First-principles data

1. Pb3S2Br2 (C2/m): rSCAN energy of formation -0.89 eV/atom